Simulation summary

gas-phase reaction Sb(tBu)Cl2 → SbCl2 + tBu / a collision-limit estimate on ωB97M(2)//PBE0-D3(BJ) (remark: not checked against measurements) / log10 of the upper limit to the high-pressure-limit rate constant (s⁻¹) at 200 °C: -5.4 / log10 of the upper limit to the high-pressure-limit rate constant (s⁻¹) at 300 °C: -1.0 / log10 of the upper limit to the high-pressure-limit rate constant (s⁻¹) at 400 °C: 2.1
the gas-phase reaction SiCl3(OPh) → SiCl3 + OPh / a collision-limit estimate on ωB97M(2)//PBE0-D3(BJ) (remark: not checked against measurements) / log10 of the upper limit to the high-pressure-limit rate constant (s⁻¹) at 200 °C: -26.4 / log10 of the upper limit to the high-pressure-limit rate constant (s⁻¹) at 300 °C: -18.3 / log10 of the upper limit to the high-pressure-limit rate constant (s⁻¹) at 400 °C: -12.6
the gas-phase reaction [NiI2]2 → 2 NiI2 / a collision-limit estimate on ωB97M(2)//PBE0-D3(BJ) (remark: not checked against measurements; a ground state's spin is unsure) / log10 of the upper limit to the high-pressure-limit rate constant (s⁻¹) at 200 °C: 1.0 / log10 of the upper limit to the high-pressure-limit rate constant (s⁻¹) at 300 °C: 4.0 / log10 of the upper limit to the high-pressure-limit rate constant (s⁻¹) at 400 °C: 6.0
gas-phase reaction SbH2(SMe) → SbH2 + SMe / a collision-limit estimate on ωB97M(2)//PBE0-D3(BJ) (remark: not checked against measurements) / log10 of the upper limit to the high-pressure-limit rate constant (s⁻¹) at 200 °C: -8.0 / log10 of the upper limit to the high-pressure-limit rate constant (s⁻¹) at 300 °C: -3.6 / log10 of the upper limit to the high-pressure-limit rate constant (s⁻¹) at 400 °C: -0.4
gas-phase reaction AlH2Cl → AlHCl + H / a collision-limit estimate on CCSD(T)//PBE0-D3(BJ) (remark: not checked against measurements) / log10 of the upper limit to the high-pressure-limit rate constant (s⁻¹) at 200 °C: -22.1 / log10 of the upper limit to the high-pressure-limit rate constant (s⁻¹) at 300 °C: -15.3 / log10 of the upper limit to the high-pressure-limit rate constant (s⁻¹) at 400 °C: -10.5
gas-phase reaction MoF5I → MoF5 + I / a collision-limit estimate on ωB97M-V//PBE0-D3(BJ) (remark: not checked against measurements; unsure, as CCSD(T) disagrees; at the collision or kT/h limit) / log10 of the upper limit to the high-pressure-limit rate constant (s⁻¹) at 200 °C: 13.0 / log10 of the upper limit to the high-pressure-limit rate constant (s⁻¹) at 300 °C: 13.1 / log10 of the upper limit to the high-pressure-limit rate constant (s⁻¹) at 400 °C: 13.1
gas-phase reaction [AlMe2(OEt)]2 → 2 AlMe2(OEt) / a collision-limit estimate on ωB97M-V//PBE0-D3(BJ) (remark: not checked against measurements) / log10 of the upper limit to the high-pressure-limit rate constant (s⁻¹) at 200 °C: -6.1 / log10 of the upper limit to the high-pressure-limit rate constant (s⁻¹) at 300 °C: -1.4 / log10 of the upper limit to the high-pressure-limit rate constant (s⁻¹) at 400 °C: 1.9
gas-phase reaction SnMe3(NHMe) → SnMe3 + NHMe / a collision-limit estimate on ωB97M-V//PBE0-D3(BJ) (remark: not checked against measurements) / log10 of the upper limit to the high-pressure-limit rate constant (s⁻¹) at 200 °C: -13.3 / log10 of the upper limit to the high-pressure-limit rate constant (s⁻¹) at 300 °C: -7.8 / log10 of the upper limit to the high-pressure-limit rate constant (s⁻¹) at 400 °C: -3.9
gas-phase reaction BCl2(acac) → BCl2 + acac, acac: acetylacetonato / a collision-limit estimate on CCSD(T)//PBE0-D3(BJ) (remark: not checked against measurements) / log10 of the upper limit to the high-pressure-limit rate constant (s⁻¹) at 200 °C: -40.0 / log10 of the upper limit to the high-pressure-limit rate constant (s⁻¹) at 300 °C: -29.4 / log10 of the upper limit to the high-pressure-limit rate constant (s⁻¹) at 400 °C: -21.9
gas-phase reaction SiF3I → SiF2I + F / a collision-limit estimate on PBE0-D3(BJ) (remark: not checked against measurements) / log10 of the upper limit to the high-pressure-limit rate constant (s⁻¹) at 200 °C: -51.0 / log10 of the upper limit to the high-pressure-limit rate constant (s⁻¹) at 300 °C: -38.9 / log10 of the upper limit to the high-pressure-limit rate constant (s⁻¹) at 400 °C: -30.5
gas-phase reaction Rh(MeCp)(cod) → Rh(MeCp) + cod, cod: 1,5-cyclooctadiene / a collision-limit estimate on CCSD(T)//PBE0-D3(BJ) (remark: not checked against measurements) / log10 of the upper limit to the high-pressure-limit rate constant (s⁻¹) at 200 °C: -22.0 / log10 of the upper limit to the high-pressure-limit rate constant (s⁻¹) at 300 °C: -14.4 / log10 of the upper limit to the high-pressure-limit rate constant (s⁻¹) at 400 °C: -9.1
the gas-phase reaction Mn(Me-amd)2 → Mn(Me-amd) + Me-amd, Me-amd: N,N'-dimethylacetamidinato / a collision-limit estimate on CCSD(T)//PBE0-D3(BJ) (remark: not checked against measurements; the program warned about an electronic state) / log10 of the upper limit to the high-pressure-limit rate constant (s⁻¹) at 200 °C: -25.0 / log10 of the upper limit to the high-pressure-limit rate constant (s⁻¹) at 300 °C: -17.2 / log10 of the upper limit to the high-pressure-limit rate constant (s⁻¹) at 400 °C: -11.7
gas-phase reaction GeH3(SiH3) → GeH3 + SiH3 / a collision-limit estimate on ωB97M-V//PBE0-D3(BJ) (remark: not checked against measurements) / log10 of the upper limit to the high-pressure-limit rate constant (s⁻¹) at 200 °C: -15.5 / log10 of the upper limit to the high-pressure-limit rate constant (s⁻¹) at 300 °C: -9.7 / log10 of the upper limit to the high-pressure-limit rate constant (s⁻¹) at 400 °C: -5.7
the gas-phase reaction MoF5(hmds) → MoF5 + hmds, hmds: bis(trimethylsilyl)amido / a collision-limit estimate on ωB97M-V//PBE0-D3(BJ) (remark: not checked against measurements; unsure, as CCSD(T) disagrees) / log10 of the upper limit to the high-pressure-limit rate constant (s⁻¹) at 200 °C: -2.8 / log10 of the upper limit to the high-pressure-limit rate constant (s⁻¹) at 300 °C: 1.5 / log10 of the upper limit to the high-pressure-limit rate constant (s⁻¹) at 400 °C: 4.5
gas-phase reaction W(nPr)Cl5 → WCl5 + nPr / a collision-limit estimate on CCSD(T)//PBE0-D3(BJ) (remark: not checked against measurements; spin-orbit coupling is treated only roughly) / log10 of the upper limit to the high-pressure-limit rate constant (s⁻¹) at 200 °C: 8.3 / log10 of the upper limit to the high-pressure-limit rate constant (s⁻¹) at 300 °C: 10.3 / log10 of the upper limit to the high-pressure-limit rate constant (s⁻¹) at 400 °C: 11.7
the gas-phase reaction GaEt3(OMe2) → GaEt3 + Me2O / a collision-limit estimate on r2SCAN-D4//PBE0-D3(BJ) (remark: not checked against measurements) / log10 of the upper limit to the high-pressure-limit rate constant (s⁻¹) at 200 °C: 12.2
the gas-phase reaction InH2I → InH2 + I / a collision-limit estimate on PBE0-D3(BJ) (remark: not checked against measurements) / log10 of the upper limit to the high-pressure-limit rate constant (s⁻¹) at 200 °C: -16.8 / log10 of the upper limit to the high-pressure-limit rate constant (s⁻¹) at 300 °C: -11.1 / log10 of the upper limit to the high-pressure-limit rate constant (s⁻¹) at 400 °C: -7.1
the gas-phase reaction [GaH2(SMe)]2 → 2 GaH2(SMe) / a collision-limit estimate on PBE0-D3(BJ) (remark: not checked against measurements) / log10 of the upper limit to the high-pressure-limit rate constant (s⁻¹) at 200 °C: 2.5 / log10 of the upper limit to the high-pressure-limit rate constant (s⁻¹) at 300 °C: 5.4 / log10 of the upper limit to the high-pressure-limit rate constant (s⁻¹) at 400 °C: 7.4
gas-phase reaction SnMe2F2 → SnMeF2 + Me / a collision-limit estimate on CCSD(T)//PBE0-D3(BJ) (remark: not checked against measurements) / log10 of the upper limit to the high-pressure-limit rate constant (s⁻¹) at 200 °C: -13.8 / log10 of the upper limit to the high-pressure-limit rate constant (s⁻¹) at 300 °C: -8.2 / log10 of the upper limit to the high-pressure-limit rate constant (s⁻¹) at 400 °C: -4.2
gas-phase reaction IrBr → Ir + Br / a collision-limit estimate on PBE0-D3(BJ) (remark: not checked against measurements; spin-orbit coupling is treated only roughly) / log10 of the upper limit to the high-pressure-limit rate constant (s⁻¹) at 200 °C: -17.7 / log10 of the upper limit to the high-pressure-limit rate constant (s⁻¹) at 300 °C: -12.0 / log10 of the upper limit to the high-pressure-limit rate constant (s⁻¹) at 400 °C: -8.0
gas-phase reaction Co(dmap)3 → Co(dmap)2 + dmap, dmap: 1-dimethylamino-2-propoxo / a collision-limit estimate on r2SCAN-D4//PBE0-D3(BJ) (remark: not checked against measurements; a ground state's spin is unsure) / log10 of the upper limit to the high-pressure-limit rate constant (s⁻¹) at 200 °C: 3.7 / log10 of the upper limit to the high-pressure-limit rate constant (s⁻¹) at 300 °C: 6.7 / log10 of the upper limit to the high-pressure-limit rate constant (s⁻¹) at 400 °C: 8.9
gas-phase reaction Ga(thd)3 → Ga(thd)2 + thd, thd: 2,2,6,6-tetramethyl-3,5-heptanedionato / a collision-limit estimate on PBE0-D3(BJ) (remark: not checked against measurements) / log10 of the upper limit to the high-pressure-limit rate constant (s⁻¹) at 200 °C: -23.0 / log10 of the upper limit to the high-pressure-limit rate constant (s⁻¹) at 300 °C: -15.0 / log10 of the upper limit to the high-pressure-limit rate constant (s⁻¹) at 400 °C: -9.4
gas-phase reaction [Zn(NEtMe)2]2 → 2 Zn(NEtMe)2 / a collision-limit estimate on ωB97M-V//PBE0-D3(BJ) (remark: not checked against measurements) / log10 of the upper limit to the high-pressure-limit rate constant (s⁻¹) at 200 °C: 3.0 / log10 of the upper limit to the high-pressure-limit rate constant (s⁻¹) at 300 °C: 6.1 / log10 of the upper limit to the high-pressure-limit rate constant (s⁻¹) at 400 °C: 8.2
the gas-phase reaction BH3(OMe2) → BH3 + Me2O / a collision-limit estimate on PBE0-D3(BJ) (remark: not checked against measurements) / log10 of the upper limit to the high-pressure-limit rate constant (s⁻¹) at 200 °C: 8.2 / log10 of the upper limit to the high-pressure-limit rate constant (s⁻¹) at 300 °C: 9.8 / log10 of the upper limit to the high-pressure-limit rate constant (s⁻¹) at 400 °C: 10.9
gas-phase reaction Pd(CO)4 → Pd(CO)3 + CO / a collision-limit estimate on ωB97M(2)//PBE0-D3(BJ) (remark: not checked against measurements; at the collision or kT/h limit) / log10 of the upper limit to the high-pressure-limit rate constant (s⁻¹) at 300 °C: 13.1
the gas-phase reaction InH2Me → InH2 + Me / a collision-limit estimate on ωB97M(2)//PBE0-D3(BJ) (remark: not checked against measurements) / log10 of the upper limit to the high-pressure-limit rate constant (s⁻¹) at 200 °C: -12.9 / log10 of the upper limit to the high-pressure-limit rate constant (s⁻¹) at 300 °C: -7.6 / log10 of the upper limit to the high-pressure-limit rate constant (s⁻¹) at 400 °C: -3.9
gas-phase reaction TiCp2I2 → TiCp2I + I / a collision-limit estimate on CCSD(T)//PBE0-D3(BJ) (remark: not checked against measurements) / log10 of the upper limit to the high-pressure-limit rate constant (s⁻¹) at 200 °C: -4.3 / log10 of the upper limit to the high-pressure-limit rate constant (s⁻¹) at 300 °C: -0.6 / log10 of the upper limit to the high-pressure-limit rate constant (s⁻¹) at 400 °C: 2.1
the gas-phase reaction MoI5 → MoI4 + I / a collision-limit estimate on r2SCAN-D4//PBE0-D3(BJ) (remark: not checked against measurements) / log10 of the upper limit to the high-pressure-limit rate constant (s⁻¹) at 200 °C: 8.6 / log10 of the upper limit to the high-pressure-limit rate constant (s⁻¹) at 300 °C: 10.0 / log10 of the upper limit to the high-pressure-limit rate constant (s⁻¹) at 400 °C: 10.9
gas-phase reaction TiF3Cl → TiF2Cl + F / a collision-limit estimate on PBE0-D3(BJ) (remark: not checked against measurements) / log10 of the upper limit to the high-pressure-limit rate constant (s⁻¹) at 200 °C: -40.8 / log10 of the upper limit to the high-pressure-limit rate constant (s⁻¹) at 300 °C: -30.6 / log10 of the upper limit to the high-pressure-limit rate constant (s⁻¹) at 400 °C: -23.5
gas-phase reaction RhH(PF3)4 → RhH(PF3)3 + PF3 / a collision-limit estimate on PBE0-D3(BJ) (remark: not checked against measurements) / log10 of the upper limit to the high-pressure-limit rate constant (s⁻¹) at 200 °C: 5.7 / log10 of the upper limit to the high-pressure-limit rate constant (s⁻¹) at 300 °C: 8.3 / log10 of the upper limit to the high-pressure-limit rate constant (s⁻¹) at 400 °C: 10.1
gas-phase reaction Cu(hfac)2(PH3) → Cu(hfac)2 + PH3, hfac: hexafluoroacetylacetonato / a collision-limit estimate on ωB97M-V//PBE0-D3(BJ) (remark: not checked against measurements) / log10 of the upper limit to the high-pressure-limit rate constant (s⁻¹) at 200 °C: 12.9
gas-phase reaction NiMe2(tmeda) → NiMe2 + tmeda, tmeda: tetramethylethylenediamine / a collision-limit estimate on PBE0-D3(BJ) (remark: not checked against measurements; a ground state's spin is unsure) / log10 of the upper limit to the high-pressure-limit rate constant (s⁻¹) at 200 °C: 3.5 / log10 of the upper limit to the high-pressure-limit rate constant (s⁻¹) at 300 °C: 6.5 / log10 of the upper limit to the high-pressure-limit rate constant (s⁻¹) at 400 °C: 8.6